DFT results

[r²SCAN+rVV10] KBaBi (#194): formation energy = -0.94 eV per atom